Formula & Case & Method & Remark & Excess s-electron population in the atomic sphere over that of the same atom in the absence of the defect \\
\hline
amorphous InGaZnO4 & In atom (with a share of the trapped electrons; neighbours O at 2.17, 2.19, 2.26, 2.37 and 2.55 Å; nearest metal Ga at 2.79 Å; 3.07 Å from the defect) at interstitial H (charge -1; as a hydroxyl; nearest metals Ga at 2.6 Å, Zn at 2.6 Å, Zn at 2.8 Å, In at 2.9 Å and In at 3.1 Å) & r²SCAN & a learned potential made the glass; metals trap two of the electrons, and in HSE06 such forms are almost never as stable as charge +1 & 0.08 \\